First-principles data

An Au_i center in 3C-carborundum in F-43m was studied in DD-RSH-CAM (remark: the guest may have taken a host atom's site), where its Au–C nearest-neighbour bond length for charge +3 equals 2.06 Å and its Au–C nearest-neighbour bond length for charge +2 equals 2.06 Å.